Calculated properties

1. full-Heusler Pd$_2$LiGe: r2SCAN imaginary part of the interband dielectric function at 3 eV 6.6, imaginary part of the interband dielectric function at 5 eV 7.6